Computed values

Q: What does PET-OMAD-S (machine-learned potential) give for RbKAuBr4 (space group Pmmm)?
A: The formation energy per atom is -1.2 eV atom⁻¹.

Task: estimate the DFT-PBEsol result for TiCo$_2$Al$_2$ (space group I4mm, No. 107).
Answer: formation energy per atom -0.5 eV atom⁻¹

Q: What does r2SCAN+D3(BJ) give for RhTeBr (space group P3m1, No. 156)?
A: The formation energy per atom is -0.6 eV atom⁻¹.

Task: estimate the r2SCAN+rVV10 result for Cd$_5$S$_4$Se (space group I$\bar{4}$, No. 82).
Answer: formation energy per atom -0.8 eV atom⁻¹

Q: What does DFT-r2SCAN give for Pb$_4$Cd$_3$Te$_2$SSe$_4$ (space group Cm, No. 8)?
A: The formation energy per atom is -0.6 eV atom⁻¹.

Experiment gives V2O3 (hexagonal, R-3c) a formation enthalpy of -1218.8 kJ/mol (298 K).
Task: estimate the DFT-PBEsol result for V2O3 (space group C2/m).
Answer: formation energy per atom -2.4 eV atom⁻¹

Task: estimate the rVV10 result for TiSn4S9Se (space group Cm).
Answer: formation energy per atom -0.6 eV atom⁻¹

Q: What does MACE-MPA-0+D3(BJ) (machine-learned potential) give for PbCdZn$_2$Se$_4$ (space group I$\bar{4}$, No. 82)?
A: The formation energy per atom is -0.5 eV atom⁻¹.

Task: estimate the DFT-PBEsol result for La2NiGa10 (space group I4/mmm).
Answer: formation energy per atom -0.5 eV atom⁻¹

Task: estimate the DFT-HSE06 result for ZrSb (space group Cmcm) (remark: doubtful: it includes the strain energy of another functional's geometry).
Answer: formation energy per atom -0.9 eV atom⁻¹

Task: estimate the TM result for ZnAlSbTe (space group R3m, No. 160) (remark: doubtful: it includes the strain energy of another functional's geometry).
Answer: formation energy per atom -0.2 eV atom⁻¹

Task: estimate the DFT-PBEsol result for Ca$_3$LaNi$_8$ (space group R3m, No. 160).
Answer: formation energy per atom -0.2 eV atom⁻¹

Q: What does AM05 give for Zr2VCoCu2 (space group C2/m)?
A: The formation energy per atom is -0.1 eV atom⁻¹.

Task: estimate the TM result for LaFeAl$_4$ (space group Pmma, No. 51) (remark: doubtful: it includes the strain energy of another functional's geometry).
Answer: formation energy per atom -0.4 eV atom⁻¹

Q: What does SevenNet-0 (machine-learned potential) give for In$_5$P$_4$Sb (space group Cm, No. 8)?
A: The formation energy per atom is -0.2 eV atom⁻¹.

Q: What does rev-vdW-DF2 give for TaMo$_3$SeS$_5$Te$_2$ (space group Cm, No. 8) (remark: doubtful: it includes the strain energy of another functional's geometry)?
A: The formation energy per atom is -0.8 eV atom⁻¹.

Task: estimate the DFT-HSE06 result for MnAu$_2$Ag (space group I$\bar{4}$m2, No. 119) (remark: doubtful: it includes the strain energy of another functional's geometry).
Answer: formation energy per atom -0.2 eV atom⁻¹

Q: What does DFT (LDA) give for InGeTe$_3$ (space group R$\bar{3}$, No. 148) (remark: doubtful: it includes the strain energy of another functional's geometry)?
A: The formation energy per atom is -0.1 eV atom⁻¹.

Q: What does DFT-PBEsol give for Ca$_5$S$_4$Se (space group C2/m, No. 12)?
A: The formation energy per atom is -2.2 eV atom⁻¹.

Q: What does AM05 give for Sc4ZrRu5 (space group P4/mmm) (remark: doubtful: it includes the strain energy of another functional's geometry)?
A: The formation energy per atom is -0.5 eV atom⁻¹.

Q: What does DFT-PBEsol give for Cs5AuAs2 (space group R-3m)?
A: The formation energy per atom is -0.4 eV atom⁻¹.

Q: What does DFT-r2SCAN give for Sc2Co3RhSn2 (space group Fmmm)?
A: The formation energy per atom is -0.4 eV atom⁻¹.

Task: estimate the DFT (LDA) result for Al3InGa2Te6 (space group Cm).
Answer: formation energy per atom -0.3 eV atom⁻¹

Q: What does DFT-HSE06 give for TaNb2C3 (space group P4/nmm) (remark: doubtful: it includes the strain energy of another functional's geometry)?
A: The formation energy per atom is -0.7 eV atom⁻¹.